We ran PBEsol on a niobium atom occupying a tungsten lattice site in Mo1 S2 Se2 W1 in P3m1 (1 out of 4) (remark: doubtful: it includes the strain energy of another functional's geometry) and found that its substitutional energy is -1.02 eV.

We ran r2SCAN on Ta substituting for Hf in HfTi3 in P4/mmm (1 in 8) and found that its substitutional energy is 0.06 eV.

When N substituting for B in Sc3BIn in R-3m (1 in 7) is calculated with LDA (remark: doubtful: it includes the strain energy of another functional's geometry), the substitutional energy is -5.36 eV.

We ran PBE on Pt substituting for Ni in NiCuAl in P3m1 (1 in 9) and found that its substitutional energy is -0.76 eV.

When Nb substituting for Ti in Ti2CSn MAX phase in P63/mmc (under +1.6% of biaxial strain in the (0001) plane (on the ordered crystal's own axes), 1 in 16) is calculated with r2SCAN (remark: doubtful), the substitutional energy is 0.56 eV.

When S substituting for N (site 3 of 8) in Ge3Si3N8 in Pm (1 in 16) is calculated with SevenNet-0+D3(BJ) (machine-learned potential), the substitutional energy is 2.67 eV.

When I substituting for Te in ZrTe2 in P-3m1 (under -0.75% of biaxial strain in the (0001) plane, 1 in 18) is calculated with PET-MAD-S 1.6 (machine-learned potential) (remark: doubtful: it includes the strain energy of another functional's geometry), the substitutional energy is -0.45 eV.

We ran PBE on a lanthanum atom occupying a magnesium lattice site in ordered Mg0.5Zn0.5O in P-4m2 (biaxial ε∥ = +2% on (001), doping level 1/8) and found that its substitutional energy is -0.03 eV.

When Pb substituting for Li in ferroelectric LiNbO3 in R3c (1 in 8) is calculated with SevenNet-0 (machine-learned potential), the substitutional energy is 2.95 eV.

We ran LDA on a chlorine atom occupying a sulfur lattice site (site 2 of 3) in a sheet of ordered GeS1.5Se0.5 (1 out of 18) and found that its substitutional energy is -1.23 eV.

We ran r2SCAN on a copper atom occupying a manganese lattice site in manganese iron nickel boride (MnFe2NiB2) in Fmm2 (1 out of 6) (remark: doubtful: it includes the strain energy of another functional's geometry) and found that its substitutional energy is 1.04 eV.

When an arsenic atom occupying a silicon lattice site (site 4 of 5) in C3 Si5 in Pm (1 out of 20) is calculated with r2SCAN, the substitutional energy is 0.78 eV.

When a lanthanum atom occupying a magnesium lattice site in magnesium zinc oxide (MgZn2O3) in P2_1 (1 out of 4) is calculated with SevenNet-l3i5 (machine-learned potential), the substitutional energy is 0.19 eV.

When an aluminum atom occupying a gallium lattice site in D019 Ti3Ga in P6_3/mmc (1 out of 6) is calculated with r2SCAN+rVV10, the substitutional energy is 0.25 eV.

When a tungsten atom occupying a tantalum lattice site (next to 4 Nb and 4 Ta) in ordered Ta0.75Nb0.25 in Fm-3m (1 out of 24) is calculated with SCAN (remark: doubtful: it includes the strain energy of another functional's geometry), the substitutional energy is -0.16 eV.

When Br substituting for Se (site 1 of 2) in Sn4S3Se2Te3 in Pm (1 in 4) is calculated with r2SCAN (remark: doubtful: it includes the strain energy of another functional's geometry), the substitutional energy is -0.58 eV.

When a lead atom occupying an antimony lattice site (3-fold site) in I2 S1 Sb2 Se1 in P2_1/m (1 out of 8) is calculated with r2SCAN+rVV10 (remark: doubtful: it includes the strain energy of another functional's geometry), the substitutional energy is 0.05 eV.

When Bi substituting for Ta in a sheet of TaS2 (1 in 12) is calculated with PBEsol (remark: doubtful), the substitutional energy is 3.69 eV.

We ran LDA on a substitutional palladium impurity in silver (Ag) (1 out of 27) and found that its substitutional energy is -0.14 eV.

When a germanium atom occupying an arsenic lattice site in ordered AlP0.5As0.5 in R3m (1 out of 7) is calculated with MACE-MPA-0+D3(BJ) (machine-learned potential), the substitutional energy is 1.60 eV.

When an indium atom occupying a cadmium lattice site in Cd1 Cu2 Se4 Si1 in I-4 (1 out of 4) is calculated with revPBE+D3(BJ) (remark: doubtful: it includes the strain energy of another functional's geometry), the substitutional energy is 1.08 eV.

When Fe substituting for Al (next to 1 Al and 3 S) in Al2SeS in P-6m2 (1 in 16) is calculated with PET-OMat-S+D3(BJ) (machine-learned potential), the substitutional energy is 1.98 eV.

We ran PBEsol on a gallium atom occupying a silicon lattice site (next to 4 Ge, 3 Nb, 1 Si and 2 W) in Ge1 Nb1 Si3 W1 in Pm (1 out of 12) and found that its substitutional energy is 0.70 eV.

When a gallium atom occupying a silicon lattice site (site 1 of 5) in C5 Ge1 Si5 Sn1 in P3m1 (1 out of 15) is calculated with LDA (remark: doubtful: it includes the strain energy of another functional's geometry), the substitutional energy is 0.24 eV.

We ran r2SCAN on a lutetium atom occupying a calcium lattice site in cesium calcium hydride (CsCaH3) in R-3m ((111) biaxial strain ε∥ = -1% (ordered-cell indexing), 1 of 7 sublattice sites) and found that its substitutional energy is 1.09 eV.

We ran MACE-MPA-0 (machine-learned potential) on Cr substituting for W in W in Im-3m (1 in 32) and found that its substitutional energy is 0.27 eV.

We ran PBE on a tantalum atom occupying a niobium lattice site in intermetallic NbMoCo4 in F-43m (1 out of 4) (remark: doubtful: it includes the strain energy of another functional's geometry) and found that its substitutional energy is -0.18 eV.

When a calcium atom occupying a scandium lattice site in Ag1 P2 S6 Sc1 in P-31c (1 out of 4) is calculated with PBE+D3(BJ), the substitutional energy is 1.09 eV.

When a bismuth atom occupying an antimony lattice site in barium strontium platinum antimonide (Ba2SrPt3Sb3) in R32 (1 out of 12) is calculated with PBE (remark: doubtful: it includes the strain energy of another functional's geometry), the substitutional energy is 0.55 eV.

We ran PET-OMAD-S (machine-learned potential) on a gallium atom occupying a germanium lattice site in Ge1 Sb2 Se2 Te2 in R3m (1 out of 4) (remark: doubtful: it includes the strain energy of another functional's geometry) and found that its substitutional energy is -0.14 eV.

We ran r2SCAN on a tin atom occupying an aluminum lattice site in T2-MgAl2C2 in P-3m1 (1 out of 12) (remark: doubtful: it includes the strain energy of another functional's geometry) and found that its substitutional energy is 4.68 eV.

When a lead atom occupying an antimony lattice site (site 1 of 2) in ordered Sb2Se1.5Te1.5 in P-1 (1 out of 12) is calculated with r2SCAN+rVV10+SOC (remark: doubtful: it includes the strain energy of another functional's geometry), the substitutional energy is -0.43 eV.